Calculated properties

Within MACE-MPA-0 (machine-learned potential), ScTaGa2 (space group Pmmm) is found to have a K0 of 122 GPa.

SnRe4Y2GeC2 (space group Amm2, orthorhombic) was studied in PET-OMat-S (machine-learned potential), where its K0 equals 176 GPa.